Computed values

When the reaction CH2CHCHCH* + O* → CHCHCHCH* + OH* on the Ru(0001) surface is calculated with optB88-vdW//rev-vdW-DF2 (remark: not checked against measurements), the reaction energy (each species adsorbed separately) is 0.41 eV. When the decomposition of adsorbed Al(N(CH3)2)3I to adsorbed Al(N(CH3)2)2I and adsorbed N(CH3)2 on Al3Ti(110) with Al termination is calculated with rev-vdW-DF2 (remark: this method puts whole depositions too far uphill), the reaction energy (each species adsorbed separately) is -1.05 eV. We ran r²SCAN+rVV10//rev-vdW-DF2 on cyclo[CH(SiI)CHCHCHCH]* → cyclo[CH(Si)CHCHCHCH]* + I* on the Sc/Si-terminated ScSi(010) surface (axes c < a < b) (remark: not checked against measurements; the program warned about an electronic state) and found that its reaction energy (each species adsorbed separately) is -1.88 eV. When the reaction Ti(CH3NCH2)* → Ti* + CH3NCH2* on Si-terminated C49-TiSi2(021) (axes a < c < b) is calculated with rev-vdW-DF2 (remark: this method puts whole depositions too far uphill), the reaction energy (each species adsorbed separately) is 0.40 eV.